Simulation summary

Q: What does TASK give for an O vacancy next to 2 substitutional N on 2 neighboring O sites, near the interface of amorphous HfO2 on amorphous In3GaZn2O8 (d_int = 0.5 Å (in a-In3GaZn2O8, from interface #1)) (remark: one site in one model; a metastable level in HSE06; the glass itself may hold the carrier; a nearby site is lower; a lower state of another sort isn't counted; the defect moves or rebonds away from this site; includes a wider rearrangement of the stack; the same calculation in HSE06 missed its lab check)?
A: The transition level above valence band of amorphous In3GaZn2O8 (+3/+2) is 1.42 eV and the transition level above valence band of amorphous In3GaZn2O8 (+2/+1) is 1.22 eV.

Task: estimate the TASK result for O vacancy with added H near the amorphous Al2O3/amorphous In3GaZn2O8 interface (d_int = 0.6 Å (in a-In3GaZn2O8, from interface #2)) (remark: one site in one model; the passivant doesn't stay bonded at the defect; the same calculation in HSE06 missed its lab check).
Answer: transition level above valence band of amorphous In3GaZn2O8 (+3/+1) 1.00 eV